DFT results

Within DFT (r2SCAN), the C$_{\mathrm{O}}$-Hf$_{\mathrm{Al}}$ complex in α-Al$_{2}$O$_{3}$ [R$\bar{3}$c] (charge -1, atom: Al with 1 C at 1.85 Å and 5 O at 1.88 to 2.07 Å, 1.9 Å from the defect) is found to have a net Bader charge on Al in the ground state of 2.46 e and a defect-induced change in the Bader charge on aluminum of -0.05 e. A surface Al atom (bonded to F and 3 N; 1.7 Å below the adsorbate-free surface's top heavy atom) beside intact adsorbed BCl3 on (0001)-oriented AlN with three-quarters of a monolayer of fluorine atoms, referenced to the topmost aluminum layer (θ = 1.00 nm⁻²) was studied in r²SCAN on r²SCAN+rVV10 geometries (remark: the slab has an unscreened polarization field; a bond of the surface opens), where its Al Bader charge (ground state) equals 2.43 e and its final-state Bader charge of Al, including the core-hole charge equals 2.77 e.